Calculated properties

decomposition of adsorbed SiCl$_3$N(C(CH$_3$)(NCH$_3$))(CH$_3$) to adsorbed N,N'-dimethylacetamidinate and adsorbed SiCl$_3$ over the Co/Si-terminated (110) surface of CoSi$_2$, Me-amd: N,N'-dimethylacetamidinate; harmonic transition-state theory on r²SCAN+rVV10//rev-vdW-DF2 (remark: the same calculation in rev-vdW-DF2 missed its lab check on barriers; a lower, chelated state may have been missed; the saddle is mainly another motion than the bond's breaking); log10 of the forward rate constant in s⁻¹ (200 °C): 5.8; log10 of the forward rate constant in s⁻¹ (300 °C): 6.7; log10 of the forward rate constant in s⁻¹ (400 °C): 7.3
the reaction CH3OH* → CH2OH* + H* on Mo(321) precovered with 10.8 F per nm², 1.11 nm² cell; harmonic transition-state theory on r²SCAN+rVV10//rev-vdW-DF2 (remark: the same calculation in rev-vdW-DF2 missed its lab check on clean surfaces' barriers); log10 of the forward rate constant in s⁻¹ (200 °C): 3.4; log10 of the forward rate constant in s⁻¹ (300 °C): 5.1; log10 of the forward rate constant in s⁻¹ (400 °C): 6.3; log10 of the backward rate constant in s⁻¹ (300 °C, per site at unit coverages): 9.3; log10 of the reaction probability per collision from the gas (300 °C, if the layer doesn't block it): -6.4
reaction Ru(dmpd)2* → Ru(CH3C(CH2)CC(CH2)CH3)(dmpd)* + H* on Ru(10-11), dmpd: 2,4-dimethylpentadienyl; harmonic transition-state theory on rev-vdW-DF2 (remark: this method missed its lab check on barriers; the barrier may be far too high, as the path may not begin at the reactant's lowest pose); log10 of the forward rate constant in s⁻¹ (200 °C): 6.5; log10 of the forward rate constant in s⁻¹ (300 °C): 7.5; log10 of the forward rate constant in s⁻¹ (400 °C): 8.3; log10 of the reaction probability per collision from the gas (300 °C): 0.0
the reaction Ir(CH2CHCHCH2)(Cp)* → Ir(Cp)* + CH2CHCHCH2* on Ir(211) precovered with 7.7 CO per nm², 1.82 nm² cell; harmonic transition-state theory on RPBE//rev-vdW-DF2 (remark: the saddle has no imaginary mode on a rigid slab; may be too fast, as any rise to the separated fragments isn't counted; the reactant is unbound in this method, so this means little); log10 of the forward rate constant in s⁻¹ (200 °C): 7.8; log10 of the forward rate constant in s⁻¹ (300 °C): 8.7; log10 of the forward rate constant in s⁻¹ (400 °C): 9.3
the reaction Ni(EtCp)2* → Ni(cyclo[C(CHCH3)CHCHCHCH])(EtCp)* + H* on Al-terminated Ni2Al3(10-11); harmonic transition-state theory on r²SCAN+rVV10//rev-vdW-DF2 (remark: the same calculation in rev-vdW-DF2 missed its lab check on barriers); log10 of the forward rate constant in s⁻¹ (200 °C): 2.7; log10 of the forward rate constant in s⁻¹ (300 °C): 4.6; log10 of the forward rate constant in s⁻¹ (400 °C): 5.9; log10 of the backward rate constant in s⁻¹ (300 °C, per site at unit coverages): -20.8; log10 of the reaction probability per collision from the gas (300 °C): -0.4
surface reaction cyclo[CH$_2$CH$_2$CH$_2$CH$_2$CH$_2$CH$_2$CHCH]* -> cyclo[CH$_2$CH$_2$CH$_2$CHCH$_2$CH$_2$CHCH]* + H* on the (001) face of η2-CuAl, Al/Cu-terminated, in the b < c < a setting; harmonic transition-state theory on RPBE//rev-vdW-DF2; log10 of the forward rate constant in s⁻¹ (200 °C): -7.7; log10 of the forward rate constant in s⁻¹ (300 °C): -3.9; log10 of the forward rate constant in s⁻¹ (400 °C): -1.2; log10 of the backward rate constant in s⁻¹ (300 °C, per site at unit coverages): 3.1; log10 of the reaction probability per collision from the gas (300 °C): -19.7
the reaction Rh(Me-amd)(CO)2* → Rh(CH3NC(CH3)NCH2)(CO)2* + H* on Rh(111) precovered with 11.4 Al per nm², 1.57 nm² cell, Me-amd: N,N'-dimethylacetamidinate; harmonic transition-state theory on optB88-vdW//rev-vdW-DF2 (remark: the same calculation in rev-vdW-DF2 missed its lab check on clean surfaces' barriers; the surface itself rearranges; the layer rearranges into a higher form than its reference, and a lower one may exist; an adsorbed state may be short-lived; it may split as it lands; the layer has a lower arrangement that the search missed; the search may have missed a lower arrangement of the layer; may be too fast, as any rise to the separated fragments isn't counted); log10 of the forward rate constant in s⁻¹ (200 °C): 5.0; log10 of the forward rate constant in s⁻¹ (300 °C): 6.4; log10 of the forward rate constant in s⁻¹ (400 °C): 7.4
the reaction CHC* → CH* + C* on Al-terminated NiAl(100); harmonic transition-state theory on rev-vdW-DF2 (remark: this method missed its lab check on barriers); log10 of the forward rate constant in s⁻¹ (200 °C): -2.8; log10 of the forward rate constant in s⁻¹ (300 °C): -0.1; log10 of the forward rate constant in s⁻¹ (400 °C): 1.9; log10 of the backward rate constant in s⁻¹ (300 °C, per site at unit coverages): -6.9
dissociation of adsorbed C$_2$H$_5$ into adsorbed CH$_3$ and CH$_2$ on the (101) surface of θ-CuAl$_2$, Al/Cu-terminated; harmonic transition-state theory on RPBE//rev-vdW-DF2; log10 of the forward rate constant in s⁻¹ (200 °C): -8.2; log10 of the forward rate constant in s⁻¹ (300 °C): -4.4; log10 of the forward rate constant in s⁻¹ (400 °C): -1.8; log10 of the backward rate constant in s⁻¹ (300 °C, per site at unit coverages): -0.7
the reaction H2* + I* → HI* + H* on Mo/Si-terminated tetragonal MoSi2(110); harmonic transition-state theory on optB88-vdW//rev-vdW-DF2 (remark: the same calculation in rev-vdW-DF2 missed its lab check on barriers); log10 of the forward rate constant in s⁻¹ (200 °C, per site at unit coverages): -1.2; log10 of the forward rate constant in s⁻¹ (300 °C, per site at unit coverages): 1.2; log10 of the forward rate constant in s⁻¹ (400 °C, per site at unit coverages): 2.8; log10 of the backward rate constant in s⁻¹ (300 °C, per site at unit coverages): 11.9
reaction H2* + Cl* → HCl* + H* on Al-terminated RuAl(100) precovered with 5.6 Cl per nm², surface cell area 1.07 nm²; harmonic transition-state theory on RPBE//rev-vdW-DF2 (remark: the search may have missed a lower arrangement of the layer); log10 of the forward rate constant in s⁻¹ (200 °C, per site at unit coverages): 0.9; log10 of the forward rate constant in s⁻¹ (300 °C, per site at unit coverages): 2.9; log10 of the forward rate constant in s⁻¹ (400 °C, per site at unit coverages): 4.3
surface reaction SiH$_3$N(CH$_3$)$_2$(ad) → SiH$_2$N(CH$_3$)$_2$(ad) + H(ad) on the Si termination of C54-TiSi$_2$(111) in the presence of 5.9 preadsorbed I atoms per nm², surface cell area 1.36 nm²; harmonic transition-state theory on r²SCAN+rVV10//rev-vdW-DF2 (remark: the same calculation in rev-vdW-DF2 missed its lab check on clean surfaces' barriers; an adsorbed state may be short-lived; the layer has a lower arrangement that the search missed; the saddle has no imaginary mode on a rigid slab; the surface itself rearranges; may be too fast, as any rise to the separated fragments isn't counted); log10 of the forward rate constant in s⁻¹ (200 °C): 1.6; log10 of the forward rate constant in s⁻¹ (300 °C): 3.0; log10 of the forward rate constant in s⁻¹ (400 °C): 3.9